First-principles data

At the r2SCAN+rVV10 level, a free-standing (111) film of 5 cation layers cut from polar orthorhombic (Pca21) ZrO2 (polar axis c, with 1 × (O added as a peroxide) on each face per 46 Å² cell) (remark: not checked against measurements; includes the effect of the field from its faces' net charge; it may have no barrier to the lower form; only metastable) shows a half the slab's total excess 2D stress along the 7.17 Å lattice vector (tensile positive) of 3.25 N/m and a per-face excess shear stress magnitude along the 7.17 Å cell vector of 0.37 N/m.